{"compound": "monoclinic HfO2", "space_group": "P21/c", "system": "In on Hf's site next to Si on Hf's site, charge 0, spin 1/2, about C1 symmetry, nucleus: Hf with 7 O at 2.02 to 2.33 Å, 3.54 Å from the atom with the most spin", "method": "HSE06", "remark": "a lower, rearranged state exists; the isotropic part lacks core polarization", "hafnium-177 hyperfine interaction tensor eigenvalue closest to zero [MHz]": -8.10, "principal component of A(¹⁷⁷Hf) with the second-largest magnitude [MHz]": -9.91, "largest-magnitude principal value of the ¹⁷⁷Hf hyperfine tensor [MHz]": -10.5}
{"compound": "reaction Ru(Me-amd)2(CO)2* → Ru(Me-amd)(CO)2* + Me-amd* on Ru(0001) precovered with 1.9 Me-amd per nm²", "system": "1.59 nm² cell, Me-amd: N,N'-dimethylacetamidinate", "method": "r2SCAN+rVV10//rev-vdW-DF2", "remark": "the same calculation in rev-vdW-DF2 missed its lab check on clean surfaces' barriers", "forward activation barrier from the adsorbed reactant [eV]": 0.41, "transition-state energy referenced to the vapour-phase reactant [eV]": -3.82}
{"compound": "O vacancy near the interface of SiO2 on polar Al0.25Ga0.75N surfaces", "system": "4.4 Å into amorphous SiO2 from interface 1 (metal-polar Al0.25Ga0.75N(0001)/SiO2), site bonded to 2 Si", "method": "r2SCAN", "remark": "one site in one model; includes a wider rearrangement of the stack; not converged with the cell's size; the same calculation in HSE06 missed its lab check", "(+2/+1) charge transition level above the VBM of Al0.25Ga0.75N [eV]": 1.79, "(+1/0) charge transition level above the VBM of Al0.25Ga0.75N [eV]": 2.65}
{"compound": "initially bare Cu(111), then modified (added H: 9.1 per nm²)", "system": "recoil ejection of Cu from the surface, kick along the outward normal to the Cu atom, which has 9 Cu-Cu and 2 Cu-H bonds to the surface and lies 0.93 Å below the highest atom, 0.66 nm² cell at 0 K", "method": "r2SCAN", "remark": "this method missed its lab check on differences between elements' cohesive energies", "unrelaxed binding energy of Cu (cost of removal as a neutral atom, all atoms fixed) [eV]": 4.99}
{"compound": "Ga-Zn-O in the amorphous phase (Ga:Zn at. ratio 1:5)", "system": "Zn atom (bonded to 4 O; 2.39 Å from the defect) at an O vacancy holding one H (charge +1; as H on metal; the missing O was bonded to 1 Ga and 3 Zn; nearest metals Ga at 1.7 Å, Zn at 2.0 Å, Zn at 2.3 Å, Zn at 2.4 Å and Zn at 3.4 Å)", "method": "HSE06 on r2SCAN geometries", "remark": "such values missed their lab check; a learned potential made the glass", "C_Q (e²qQ/h) of ⁶⁷Zn [MHz]": 31.1}
{"compound": "(Nd, Al) co-substituted perovskite SrTiO3 (2 Nd on Sr sites and 2 Al on Ti sites per 8 formula units)", "system": "one fully relaxed SQS supercell, Cm symmetry, apc ≤ bpc ≤ cpc", "method": "PBEsol", "remark": "the same calculation in r2SCAN+rVV10 missed its lab check; functionals disagree on whether it's polar; the cell is polar, so this may be a frozen ferroelectric's response; omits the quantum motion that keeps real SrTiO3 non-polar", "polar soft-mode frequency ωSM along a [cm⁻¹]": 85, "polar soft-mode frequency ωSM along b [cm⁻¹]": 51, "c-axis soft-mode frequency [cm⁻¹]": 51, "Δε_soft/ε_ion along a": 0.26, "relative weight of the soft mode in the phonon part of the permittivity (E ∥ b)": 0.21, "Δε_soft/ε_ion along c": 0.21}
{"compound": "GeSe in non-crystalline form", "system": "reaction Ge-Se + HF → Ge-F + H-Se of one molecule with one Ge-Se bond, for a representative 2.37 Å Ge–Se bond, attacked Ge coordinated by 2 Se and 2 Ge, leaving Se by 2 Ge, Ge–Se–Ge angle 107°", "method": "PBE0-D3(BJ) on r2SCAN+rVV10 geometries", "remark": "barely checked against measurements; a learned potential made the glass; probably about 0.2 eV too low, to judge by coupled cluster on molecules", "ETS (vs. free gas + empty glass) [eV]": 1.18}
{"compound": "pre-reaction complex of the gas-phase protolysis Al(NH2)F2 + NH3 → Al(NH2)2F + HF", "system": "S = 0", "method": "r2SCAN-D4//ωB97X-D3(BJ)", "remark": "not checked against measurements", "H − H(separated reactants) at 298 K [kJ mol⁻¹]": -134.1}
{"compound": "amorphous Ga-Zn oxide (Ga:Zn = 2:1)", "system": "O atom (bonded to 1 Ga and 3 Zn at 1.93 to 2.02 Å), defect-free, quenched sample 3", "method": "HSE06 on r2SCAN geometries", "remark": "such values missed their lab check; a learned potential made the glass", "¹⁷O C_Q [MHz]": -2.74}
{"compound": "perovskite BaTiO3 with 1 Ga for Ti and 1 interstitial H in 8 formula units", "system": "lowest arrangement found, stress-free, space group P1, pseudocubic axes a ≤ b ≤ c", "method": "LDA", "remark": "not checked against measurements; includes local shifts around the defects", "mean Ti polar displacement along the a axis [Å]": 0.007, "mean polar off-centring of titanium along the b axis [Å]": 0.072, "polar displacement parallel to c averaged over titanium sites [Å]": 0.107}
{"compound": "α-cristobalite SiO2(101) with 4.9 single silanols per nm²", "system": "band of the symmetric Si-C stretch of CH3 bonded to Si (mixed with the symmetric Si-O stretch of O bonded to two Si; one mode per cell) at the reacting site before the step O-SiMe3* + AlMe2(OiPr) → O-AlMe(OiPr)* + SiMe4 (earlier: SiMe3(NMe2) binds at O-H and loses NMe2 as HNMe2), 1.6 nm² cell", "method": "PBEsol", "avg. bond length (stretching bonds) [Å]": 1.864}
{"compound": "SiH3Cl* → SiH3* + Cl* on Co/Si-terminated CoSi(100) with 1.3 iPr-amd per nm²", "system": "1.56 nm² cell, iPr-amd: N,N'-diisopropylacetamidinate", "method": "rev-vdW-DF2", "remark": "this method missed its lab check on clean surfaces' barriers; the barrier may be too high, as the path starts above the reactants' lowest state", "transition-state energy relative to the separately adsorbed products [eV]": 0.80, "transition-state energy referenced to the vapour-phase reactant [eV]": -1.08}
{"compound": "bare (111)-oriented nickel surface", "system": "surface Ni atom (bonded to H and 9 Ni, and to Si of the adsorbate; 0.1 Å above the adsorbate-free surface's top heavy atom; one of 3 alike) beside the adsorbed product of the step SiH4 → SiH3* + H*, adsorbed at an areal density of 1.20/nm²", "method": "r2SCAN ΔSCF on r2SCAN+rVV10 geometries", "remark": "its lab check passed, but had no case like this; the product may have lower forms; about the mean of a spin-split line", "Ni 2p3/2 relative binding energy (substrate line set to zero) [eV]": 0.43, "ΔBE_initial(Ni 2p3/2) vs. substrate peak [eV]": 0.03, "final-state component of the Ni 2p3/2 CLS (referenced to the substrate line) [eV]": 0.40}
{"compound": "hafnium(IV) silicate", "space_group": "I41/amd, tetragonal", "system": "nearest-neighbor Si_Hf–N_O pair, charge 0, Cs symmetry, local vibrational mode: the 3rd highest of 3, mostly of atoms other than the defect's Si and N, in a phonon gap", "method": "r2SCAN", "remark": "may depend on the cell's size and k-points; may lie within the host's longitudinal optical band", "fraction of the mode's kinetic energy on one Si atom 2.62 Å from the defect Si atom": 0.24, "fractional contribution to the kinetic energy of the mode from one oxygen atom located 1.86 Å from the defect silicon": 0.15, "fractional contribution to the kinetic energy of the mode from one oxygen atom located 1.89 Å from the defect silicon": 0.12, "fraction of the mode's kinetic energy on a nearby O atom (larger contribution of 2 such atoms)": 0.10, "fraction of the mode's kinetic energy on a nearby O atom (smaller contribution of 2 such atoms)": 0.10, "fractional contribution of the defect's silicon atom to the kinetic energy of the mode": 0.05}
{"compound": "In-Ga-O in the amorphous phase (In:Ga at. ratio 3:1)", "system": "O atom (bonded to 2 In and 2 Ga; 3.92 Å from the defect) at an O vacancy holding two H (charge +2; as one H on metal and a hydroxyl; the missing O was bonded to 3 In and 1 Ga; nearest metals Ga at 2.0 Å, In at 2.1 Å, In at 2.2 Å, In at 2.4 Å and In at 3.6 Å)", "method": "r2SCAN", "remark": "such values missed their lab check; a learned potential made the glass", "¹⁷O C_Q [MHz]": 1.03, "asymmetry parameter η of the electric field gradient tensor": 0.03}
{"compound": "bare w-ZnO(10-10)", "system": "F atom (in F5W; bonded to W; F-W 1.83 Å; one of 3 alike) of the adsorbed product of the step WF6 → WF5* + F*, adsorbed at an areal density of 0.75/nm²", "method": "HSE06 ΔSCF on r2SCAN+rVV10 geometries", "remark": "its lab check passed, but had no case like this; the product may have lower forms; less sure, as electrons probably drifted into a level that the hole pulls down", "F 1s core ionization energy (relative to the vacuum level of the surface with no adsorbate, calibrated using one experimental peak) [eV]": 691.19}
{"compound": "insertion reaction ScCl3 + GeH2 → Sc(GeH2Cl)Cl2 in the gas phase", "method": "CCSD(T)//ωB97X-D3(BJ)", "remark": "the same calculation in ωB97M-V missed its lab check on transition metals' reaction enthalpies; the bond is only partly broken in the product", "298 K reaction enthalpy [kJ mol⁻¹]": -140.7}
{"compound": "aqueous cleavage of the Zn-O bond of Zn(OH)(H2O)2-OZn(OH)(H2O)2 (a cluster model of an oxide of In, Ga, Zn or Sn, such as IGZO or ITO) by Cl⁻", "system": "1 M etchant, 3 more waters treated explicitly, bond from the metal to the incoming group forms first", "method": "LC-ωPBE-D3(BJ)/SMD//B3LYP-D4", "remark": "this method missed its lab check; the metal has fewer neighbors than in many solids, so may react far more easily than its film; the metal may hold too few waters; ωB97M-V's barriers on metals are below measured ones; forms with a further bridge, which can be much lower, were left out", "log10 of the Eyring rate constant per bond (s⁻¹) at 25 °C and 1 M etchant": 4.7}
{"compound": "ScF3(100) at its fivefold site", "system": "ligand transfer F* + HCOOH → HCOO* + HF, which hands HCOO to a top Sc atom (originally bonded to 5 F), 1.62 nm² cell", "method": "HSE06-D3(BJ)//r2SCAN+rVV10", "remark": "r2SCAN+rVV10 missed its lab check on barriers; a lower path may exist", "activation barrier relative to the adsorbed state [eV]": 1.86, "ETS relative to the separated reactants [eV]": 0.12, "reverse barrier height referenced to the adsorbed products [eV]": 1.48}
{"compound": "the aqueous equilibrium [Sr(H2O)9]²⁺ + Br⁻ ⇌ [SrBr(H2O)6]⁺ + 3 H2O", "method": "PBE0-D3(BJ)/SMD//B3LYP-D4 with no outer waters", "remark": "the same calculation in ωB97M-V/SMD missed its lab check; the method's mean absolute error on like measurements is 10.0 log units", "base-10 logarithm of the binding constant K at 25 °C": 3.7}
{"compound": "α-aluminum(III) oxide", "system": "Cu_i, N↑ − N↓ equivalent to 1 μB at q = 0 and 0 μB at q = -1, higher-lying local minimum at q = -1", "method": "DD-r2SCAN", "remark": "one charge is never the lowest (negative U); one vibration describes it poorly; such barriers missed their lab check, and real ones can be far lower", "classical electron-capture energy barrier from the crossing of the configuration-coordinate curves, initial charge 0 [eV]": 0.00, "Marcus barrier for electron capture in charge state 0 [eV]": 0.01}
{"compound": "dissociation of adsorbed NbBr5 into NbBr4* and Br* on Si-terminated NbSi2(10-12) bearing 6.5 CH3 per nm²", "system": "slab area 1.53 × 10⁻¹⁴ cm² per cell", "method": "harmonic transition-state theory on optB88-vdW//rev-vdW-DF2", "remark": "the same calculation in rev-vdW-DF2 missed its lab check on clean surfaces' barriers; the barrier may be far too high, as the path may not begin at the reactant's lowest pose; the surface itself rearranges; the layer rearranges into a higher form than its reference, and a lower one may exist; may include a further rebuilding of the surface; any barrier to entering the layer is left out; only an estimate, as no saddle converged; may be too fast, as any rise to the separated fragments isn't counted", "log10 of the reactive sticking coefficient at 300 °C, neglecting site blocking by the layer": -6.7}
{"compound": "reaction Rh(cod)(Cp)* → Rh(cyclo[CCHCHCHCH])(cod)* + H* on Rh(111) precovered with 7.6 CO per nm²", "system": "1.57 nm² cell, cod: 1,5-cyclooctadiene", "method": "r2SCAN+rVV10//rev-vdW-DF2", "remark": "the same calculation in rev-vdW-DF2 missed its lab check on clean surfaces' barriers; any barrier to entering the layer is left out; the slab's lower magnetic state isn't used", "transition-state energy referenced to the vapour-phase reactant [eV]": -1.95}
{"compound": "intermediate in the aqueous cleavage of the B-O bond of B(OH)F-OSi(OH)3 (a cluster model of borosilicate glass) by H2PO4⁻", "system": "3 further explicit waters, etchant at 1 mol/L, associative path; at this point: adduct", "method": "ωB97M-V/SMD//B3LYP-D4", "Wiberg index of the scissile B–O bond to the leaving group": 0.81, "central B atomic charge (IAO) [e]": 0.94, "q_IAO(leaving O) [e]": -0.92}